Simulation summary

Formula; Space group; Case; Method; Remark; Result
amorphous Si3N4 with surface densities of 4.3 NH2 and 4.3 NH per nm²; -; reaction RuO4 → RuO4* (in which the surface's Si-N bond parts), 1.16 nm² cell; HSE06-D3(BJ)//r²SCAN+rVV10; "r2SCAN+rVV10 missed its lab check on barriers; an unconfirmed saddle; its edge-sharing tetrahedra may be unusually reactive; one patch of a glass that a learned potential made; the slab has a lower form"; TS energy relative to separated reactants 0.55 eV
gaseous AsOI2; -; name: diiodooxoarsenic; ωB97X-D3(BJ); -; "Hirshfeld charge q(As) 0.36 e; Hirshfeld charge q(O) -0.33 e; Hirshfeld partial charge on each iodine atom -0.01 e; net Hirshfeld spin population at the As site 0.28; net Hirshfeld spin population at the O site 0.31; unpaired spin population on each iodine from Hirshfeld analysis 0.20"
an O vacancy holding one H in amorphous Ga-Zn oxide (Ga:Zn = 1:2); -; charge +1, with H bonded to Ga at 1.73 Å, Zn at 1.82 Å, and 2.55 Å from the nearest O; DFT (r2SCAN); "a learned potential made the glass; this method's wavenumbers just missed their lab check"; "highest-frequency H vibrational mode (harmonic) 1348 1/cm; QTAIM charge of H -0.48 e"
non-polar orthorhombic (Pbcn) HfO2 with Al on 3.12% of the cation sites and F on 1.56% of the anion sites; -; stress-free, one quasi-random Hf31AlO63F cell; DFT (LDA); not checked against measurements; "shortest pseudocubic lattice parameter 4.872 Å; intermediate pseudocubic lattice parameter 5.132 Å; longest edge of the pseudocubic cell 5.629 Å"
bare Ru(0001) slab; -; "surface Ru atom (bonded to H and 9 Ru, and to C of the adsorbate; 0.2 Å above the adsorbate-free surface's top heavy atom) beside the adsorbed product of the step C5H5* → C5H4* + H* (earlier: Cp is adsorbed alone), coverage 0.99 per nm²"; PBEsol ΔSCF on r²SCAN+rVV10 geometries; "its lab check passed, but had no case like this; the product may have lower forms"; "Ru 3d5/2 BE (vs. EF, one-point calibration to experiment) 279.85 eV; XPS chemical shift of Ru 3d5/2 from the substrate component -0.14 eV"
α-cristobalite SiO2(101) with 4.9 F per nm²; -; "etch step (*O)SiF3 + HF(g) + H2O(g) → *OH + H2O(g) + SiF4(g) (HF breaking the last Si-O back bond, with H2O as the proton's relay; once the site has reacted with 2 HF), 1.63 nm² cell"; HSE06-D3(BJ)//r²SCAN+rVV10 with a CCSD(T) cluster correction; "r2SCAN+rVV10 missed its lab check on barriers; a higher saddle may lie on the way; the saddle covers only a later part of the step; the saddle covers only part of the step"; backward activation energy Ea,b (adsorbed products as reference) 0.88 eV
in-plane diffusion of O in the Σ3 (112)/[1-10] symmetric tilt GB of BCC Mo; -; -; DFT (r2SCAN); "this method missed its lab check; the saddle lies below the minimum in this method, so it's no true barrier"; "activation energy difference relative to bulk diffusion, along the easiest direction 1.05 eV; difference between grain-boundary and bulk activation energies plus segregation energy (lowest-barrier direction) -0.58 eV"
BaNi2Ge2; I4/mmm; r2SCAN structure; PBEsol + Boltzmann transport with a constant relaxation time; "the same calculation in r2SCAN missed its lab check on Hall coefficients for a constant mean free path; so anisotropic that a polycrystal's value can lie far from the mean"; "ordinary RH at 295 K (H ∥ a, low-field limit, negative if electron-like) 1.57 ×10⁻¹⁰ m³/C; low-field ordinary Hall coeff. (295 K, B ∥ c, n-type negative) 0.810 ×10⁻¹⁰ m³/C; ordinary ⟨RH⟩ (295 K, B → 0, orientation average) 1.32 ×10⁻¹⁰ m³/C"
free-standing wz-AlN(10-10) (bulk space group P6_3mc, thickness of 6 cation layers); -; 2×1 cell, with 4 H2O taken up on each face per 31 Å² cell; r²SCAN+rVV10; not checked against measurements; "average bond distance in metal layer 1 counting inward from the surface (mean of top and bottom) 1.817 Å; average bond distance in metal layer 2 counting inward from the surface (mean of top and bottom) 1.880 Å; average bond distance in metal layer 3 counting inward from the surface (mean of top and bottom) 1.888 Å"
zinc-blende ZnS; -; V_S–H_i center, in its lowest form at each charge; hybrid DFT (HSE06); not checked against measurements; "relaxation volume (charge state +1, electron reservoir at the VBM) 2.7 Å3; relaxation volume in charge state +1 with the Fermi level at the conduction band minimum 12.8 Å3; lowest (most negative or least positive) strain derivative of the formation energy among defect orientations, (001) biaxial tension, charge state +1, Fermi level at the valence band maximum -28 meV/%; biaxial strain coefficient of the defect formation energy ((001) plane, tensile positive), highest value over all orientations, charge state +1, Fermi energy at the valence-band edge 25 meV/%; strain sensitivity of the defect formation energy under [110] uniaxial tensile stress, signed minimum over orientations (q = +1, Fermi level at VBM) -20 meV/%; upper limit over orientations of the formation energy vs. tensile strain slope, uniaxial stress along [110], charge +1, Fermi energy at the valence band edge 45 meV/%"
HfO2; Pca21; Re on Hf's site; DFT (r2SCAN); -; "distance between Re and its nearest neighbor O in the -2 charge state 2.08 Å; Δr(Re) from the lattice site, q = -2 0.55 Å; distance between Re and its nearest neighbor O in the -3 charge state 2.08 Å; Δr(Re) from the lattice site, q = -3 0.71 Å"
amorphous Ga-Zn mixed oxide with a molar Ga-to-Zn ratio of 1:1; -; O atom (bonded to 2 Ga and 1 Zn at 1.83 to 1.96 Å), defect-free, quenched sample 1; r²SCAN with semicore states; "such values missed their lab check; a learned potential made the glass"; ¹⁷O QCC (C_Q) 5.29 MHz